DFT results

Task: estimate the DFT-LDA result for the intermetallic CoPtAl2(010) surface (Pmc2_1) (10.3 Å thick) (remark: doubtful: it includes the strain energy of another functional's geometry).
Answer: surface energy 2.26 J/m2

Task: estimate the DFT (PBE) result for the (110) facet of cesium thallium iron fluoride Cs2TlFeF6 (Fm-3m) (6.6 Å thick).
Answer: largest atomic spin magnetic moment 3.850 Bohr magnetons

Q: What does PBEsol+D3(BJ) give for a nanosheet of 4H-tin(IV) sulfide (1L nanosheet)?
A: The ΔEf is -0.49 eV atom⁻¹.

Task: estimate the DFT (PBEsol) result for neutral H at an interstitial site in palladium (27-atom host supercell, chemical potentials taken from the elemental phases).
Answer: E_form -0.28 eV

Q: What does DFT (PBE) give for the (110) surface of TlBi (F-43m) (9.9 Å film)?
A: The surface energy is 0.17 J/m2.

Q: What does HSE06@PBE give for CdI2-type tin(IV) selenide?
A: The theoretical VBM–CBM gap is 0.92 eV.
Experimentally, it has a band gap of 1.0 eV (CdI2 type (C6), indirect).

Task: estimate the PBE+D3(BJ) result for a (11-20)-oriented slab of intermetallic AgAl (slab thickness of about 9 Å).
Answer: theoretical VBM–CBM gap 0.00 eV

Task: estimate the r2SCAN+rVV10 result for ordered CdS0.5Se0.5 (P4/mmm) (remark: doubtful: the gap is so narrow that the bands may be crossed or inverted).
Answer: theoretical smallest direct gap 1.094 eV

Task: estimate the DFT (PBEsol) result for the (010) surface of VMnAlB2 (Amm2) (5.8 Å film) (remark: doubtful).
Answer: vacuum work function 4.48 eV

Q: What does DFT (PBE) give for a (100)-oriented slab of ordered W0.5Mo0.5Si2 (thickness ≈ 8 Å, indexed as {001} in the underlying tetragonal cell)?
A: The unit-cell parameter a is 3.224 Å, the b lattice parameter is 6.447 Å, the average nearest-neighbor distance is 2.553 Å and the distance between the outermost atomic planes is 6.360 Å.

Q: What does DFT (r2SCAN) give for Bi incorporated on the Ti sublattice in strontium hafnium titanium oxide Sr3HfTi2O9 (Cmmm) (1 of 4 replaced)?
A: The total spin magnetic moment of the cell is 1 Bohr magnetons and the largest atomic spin magnetic moment is 0.198 Bohr magnetons.

Task: estimate the PET-OMat-S (machine-learned potential) result for a neutral Se vacancy in 2H-MoSSe (P63mc) (24-atom cell, from the pure elements) (remark: doubtful: it includes the strain energy of another functional's geometry).
Answer: E_form 2.58 eV

Q: What does DFT (PBEsol) give for Nb2V2CN3 (Imm2)?
A: The D(E) averaged from about 0.2 eV below to about 0.2 eV above EF is 0.495 states/eV per atom.

Q: What does RPBE give for the (111) surface of FeSi2 (Fm-3m) (15.6 Å film)?
A: The magnetic moment is 0.00 Bohr magnetons per atom.

Task: estimate the SevenNet-l3i5 (machine-learned potential) result for Cd2SO (P-4m2) (remark: doubtful: the cell and its end members may not have kept one structure).
Answer: formation energy referenced to the F-43m phases of CdO and CdS 54.84 meV atom⁻¹

Q: What does DFT-LDA give for the (100) surface of GaAl (Aem2) (13.7 Å film)?
A: The vacuum work function is 4.16 eV.